{"compound": "initially adsorbate-free β-Si3N4(0001) surface in a rearranged configuration, carrying adsorbed Cl at 9.3/nm²", "system": "removal of one surface atom as SiCl4(g), 1.50 nm² supercell", "method": "RPBE//r²SCAN+rVV10", "remark": "not checked against measurements; a rebuilt layer, which a real surface needn't reach; an upper bound", "E_rem, lowest value among the sites found, any ligands sourced from the surface [eV]": -0.74}
{"compound": "bare, unpassivated (100) TiN", "system": "C atom (in C6H14N; bonded to H, N and 2 C; one of 2 alike) of the adsorbed product of the step SiH3* → SiH2* + H* (earlier: SiH3(NiPr2) dissociates at its bond to NiPr2), areal coverage of 0.86 per square nanometer", "method": "r²SCAN ΔSCF on r²SCAN+rVV10 geometries", "remark": "its lab check passed, but had no case like this; the product may have lower forms; the hole is probably overscreened in this small cell", "binding energy of the C 1s photoemission line (zero at the Fermi level, calibrated using one measured line) [eV]": 286.29}
{"compound": "gaseous GaCl2(hmds)", "system": "name: (bis(trimethylsilyl)amido)dichlorogallium", "method": "PBE0-D3(BJ)//ωB97X-D3(BJ)", "vertical ionization energy [eV]": 8.68}
{"compound": "the product complex of the gas-phase protolysis Ir(cod)Cp + N2H4 → Ir(NH2NH)(cod) + CpH", "system": "singlet; cod: 1,5-cyclooctadiene", "method": "r²SCAN-D4//ωB97X-D3(BJ)", "remark": "not checked against measurements", "enthalpy at 298 K with respect to the infinitely separated reactants [kJ mol⁻¹]": 44.3}
{"compound": "ordered Hf0.5Zr0.5O2", "space_group": "No. 7", "system": "F_O–Al_Hf, polar orthorhombic phase, Hf and Zr in alternate (001) planes, charge -1, spin 1/2, on the O site with 2 Hf and 1 Zr at a mean 2.11 Å, about C1 symmetry, nucleus: O with 2 Hf at 2.03 to 2.16 Å and 1 Zr at 2.12 Å, 3.51 Å from the atom with the most spin", "method": "r²SCAN on HSE06 geometries", "oxygen-17 quadrupole coupling constant (QCC) [MHz]": 1.57, "Voronoi atomic spin population ρ [electrons]": 0.050}
{"compound": "p(2×2) asymmetric-dimer reconstruction of clean Ge(100)", "system": "I atom (bonded to Ge of the surface) of reacted HI (split into I (on Ge) and H (on Ge)), areal coverage of 0.78 per square nanometer", "method": "PBEsol ΔSCF on r²SCAN+rVV10 geometries", "remark": "its lab check passed, but had no case like this; other products may be lower", "I 3d5/2 BE (vs. E_vac of the adsorbate-free surface, one-point calibration to experiment) [eV]": 623.97}
{"compound": "orthorhombic HfO2 (hafnium oxide)", "space_group": "No. 29", "system": "H_i–Sr_Hf, lowest-energy configuration for each charge state", "method": "HSE06", "remark": "not checked against measurements", "ε(1-/3-) − Ev [eV]": 4.14, "∂(ε(-1/-3) − E_VBM)/∂P [meV/GPa]": 7, "pressure coefficient of the energy separation from the (-1/-3) level up to the CBM [meV/GPa]": 2}
{"compound": "atomic Al on Al-precovered Rh(111) (11.4 Al/nm²)", "system": "supercell area of 1.57 nm²", "method": "rev-vdW-DF2", "remark": "the surface itself rearranges; the layer has a lower arrangement that the search missed; the search may have missed a lower arrangement of the layer", "shortest Al–Rh bond length between adsorbate and surface [angstrom]": 2.50, "d_min(Al_ads-Al_surf) [angstrom]": 2.70}
{"compound": "additional C atom in a-Ta50N32O18", "system": "mean of the values at each cell's most stable position", "method": "r2SCAN", "remark": "a most stable site has a host atom moved to another place, and a lower one may have been missed; a learned potential made the glass", "r_min from C to the host [angstrom]": 2.13, "coordination of C": 6}
{"compound": "amorphous In-Zn oxide (In:Zn = 1:2)", "system": "In atom (bonded to 5 O; 2.64 Å from the defect) at an O vacancy holding two H (charge +2; as one H on metal and a hydroxyl; the missing O was bonded to 2 In and 2 Zn; nearest metals Zn at 1.9 Å, In at 2.4 Å, Zn at 2.7 Å, In at 2.7 Å and Zn at 3.1 Å)", "method": "HSE06 on r²SCAN geometries", "remark": "such values missed their lab check, which had only other elements; a learned potential made the glass", "QCC C_Q for In-115 [MHz]": -174}
{"compound": "gas-phase reaction between MoO2Cl2 and SiHCl yielding the insertion product MoO2(SiHCl2)Cl", "method": "ωB97X-D3(BJ)", "R_Mo–Cl (reacting bond in reactant 1) [angstrom]": 2.24, "MBO of the reacting Mo–Cl bond in reactant 1": 1.00, "Hirshfeld charge of Mo in the first reactant [e]": 0.89}
{"compound": "diamond (carbon)", "system": "Si_C–Mg_C, lowest-energy configuration for each charge state", "method": "HSE06", "formation energy relative to the unstrained crystal at -1.5% hydrostatic volume strain, charge -1, Fermi energy at the valence band edge [meV]": 736, "formation energy relative to the unstrained crystal at +1.5% hydrostatic volume strain, charge -1, Fermi energy at the valence band edge [meV]": -724, "strain-induced change in formation energy of the defect in charge state -1 with the Fermi level at the valence band maximum, most favourable orientation, (001) biaxial strain of -2% [meV]": 1467, "strain-induced change in formation energy of the defect in charge state -1 with the Fermi level at the valence band maximum, most favourable orientation, (001) biaxial strain of +2% [meV]": -2021, "strain-induced shift in formation energy for the lowest-energy defect orientation, uniaxial stress along [110], -1% strain, q = -1, EF = E_VBM [meV]": 229, "strain-induced shift in formation energy for the lowest-energy defect orientation, uniaxial stress along [110], +1% strain, q = -1, EF = E_VBM [meV]": -569}
{"compound": "amorphous In-Ga oxide (In:Ga = 1:1)", "system": "O atom (bonded to 1 In and 2 Ga; 3.11 Å from the defect) at an O vacancy (charge +2; the missing O was bonded to 1 In and 2 Ga; nearest metals Ga at 2.2 Å, Ga at 2.3 Å, In at 2.5 Å, Ga at 2.8 Å and Ga at 3.6 Å)", "method": "r2SCAN", "remark": "not checked against measurements; a learned potential made the glass; without the cell's charged background, about 0.2 eV higher per unit of positive charge; with the core hole its sign may differ", "initial-state O 1s core-level shift (CLS) from the mean O binding energy in the defect-free film [eV]": 0.71, "O 1s binding energy shift in the initial-state approximation, relative to the same atom without the defect [eV]": 0.26}
{"compound": "amorphous multicomponent oxide with In, Ga and Zn cations in a mole ratio of 5:1:3", "system": "O atom (neighbours Zn at 1.97 Å (which has 4 O), Zn at 1.99 Å (4 O), In at 2.07 Å (5 O), In at 2.20 Å (6 O)), pristine, quenched model 6, 1 eV broadening, energies calibrated against the measured ZnO peak", "method": "r²SCAN with half a core hole", "remark": "not checked against measurements; a learned potential made the glass", "cross section at the 1st of 3 maxima in the O K-edge NEXAFS spectrum [Mb]": 1.11, "O K-edge XANES peak height (absolute cross section, 2nd of 3 peaks) [Mb]": 1.04, "O K-edge XANES peak cross-section (peak 3 of 3) [Mb]": 1.04}
{"compound": "a shorted capacitor of wurtzite AlN (0001) between Ru(0001) electrodes", "system": "16 cation planes thick, hcp Ru strained to fit the film, abrupt single-domain model", "method": "PBEsol on r²SCAN+rVV10 geometries", "remark": "the same calculation in r2SCAN+rVV10 missed its lab check; sensitive to the k-mesh; includes any change in the interface's bonding", "ferroelectric modulation of the electron barrier height (polarisation away from minus towards the electrode) [eV]": -0.16}
{"compound": "gas-phase reaction of PtF6 with HN(CH3)2 to form Pt(N(CH3)2)F5 by proton transfer and HF elimination", "method": "ωB97X-D3(BJ)", "ΔS‡ for the triplet channel referenced to the isolated reactants (T = 298 K, p = 1 bar) [J/(mol K)]": -125.4, "zero-point vibrational energy (ZPVE) contribution to the enthalpy of activation from the isolated reactants on the triplet surface [kJ mol⁻¹]": -8.3}
{"compound": "orthorhombic Ni2Si (dinickel silicide)", "space_group": "No. 62", "system": "point defect Ca_Si, chemical-potential range limited by precipitation of the pure elements or by vacancies forming spontaneously, without other compounds as competing phases", "method": "r2SCAN", "remark": "not checked against measurements", "dissolution energy of Ca from bulk Ca (Ni-rich) [eV]": 1.29, "dissolution energy of Ca from bulk Ca (Si-rich) [eV]": 2.87}
{"compound": "tetragonal Ti2N (dititanium nitride)", "space_group": "No. 136", "system": "antimony diffusing interstitially", "method": "r2SCAN", "magnetic moment of Sb at the transition state [μB]": 0, "V_rel (saddle point) [Å3]": 22.0, "shortest Sb-Ti interatomic distance at the saddle point [angstrom]": 2.37, "shortest Sb-N interatomic distance at the saddle point [angstrom]": 2.68}
{"compound": "OH on GaAs(100)(2×2) terminated by As dimers carrying one H per dimer", "system": "not dissociated, surface concentration 0.78E14 cm-2", "method": "r²SCAN+rVV10", "remark": "at best metastable, as a reacted form is lower in r2SCAN+rVV10; a bond of the surface opens", "surface deformation energy [eV]": 2.73, "ΔE_def of the adsorbate [eV]": 0.01, "adsorbate-surface interaction energy E_int at the adsorbed geometry [eV]": -5.06, "non-local van der Waals contribution to the adsorption energy [eV]": -0.05, "ZPE change on adsorption [eV]": 0.13, "highest harmonic wavenumber of the adsorbate [cm^-1]": 3383}
{"compound": "Ni(111) with an adatom", "system": "added Ni atom (originally bonded to 3 Ni) carrying 1 tfac (tfac = trifluoroacetylacetonate), 1.30 nm² supercell", "method": "r²SCAN+rVV10", "q_Bader(Ni) [e]": 0.65, "total net charge on the ligands (Bader) [e]": -1.14, "outward displacement of the Ni atom [angstrom]": 0.05, "shortest surface bond of the Ni atom [angstrom]": 2.25, "no. of Ni-surface bonds left": 4}
{"compound": "Si–N scission of a water-solvated silicon nitride cluster (Si(NH2)3-NH2) by H3PO4 in combination with the H3O⁺ cation", "system": "explicit solvation by 3 extra waters, 1 molar etchant in preassociated form, associative channel", "method": "ωB97M-V/C-PCM//B3LYP-D4", "remark": "this method missed its lab check; the change with temperature is unreliable; ωB97M-V's Si-N barriers are far below those from measured etch rates", "base-10 logarithm of the per-bond Eyring rate in s⁻¹ at 80 °C and a pre-associated etchant concentration of 1 mol L⁻¹": 2.1, "base-10 logarithm of the per-bond Eyring rate in s⁻¹ at 160 °C and a pre-associated etchant concentration of 1 mol L⁻¹": 4.0}
{"compound": "Os", "space_group": "P63/mmc", "system": "interstitial C, most stable site, C next to 6 Os", "method": "r2SCAN", "Bader charge on C [e]": -0.93, "V_Bader(C) [Å3]": 6.6}
{"compound": "BaF2 surface with (111) orientation", "system": "reaction Ba* + 2 F* + CO(g) → Ba vacancy + BaF2(CO)(g) at a top Ba atom (originally bonded to 7 F), 1.48 nm² supercell", "method": "rev-vdW-DF2//r²SCAN+rVV10", "remark": "not checked against measurements", "overall reaction energy per atom removed [eV]": 5.26}
{"compound": "PtSSe (S-Pt-Se from the top) on PtS2 in the AbC AbC stacking", "system": "atomic planes listed from the bottom, A/B/C for anions, layers strained to share one in-plane unit cell", "method": "rev-vdW-DF2 with spin-orbit coupling", "remark": "not checked against measurements", "computed energy gap [eV]": 0.7}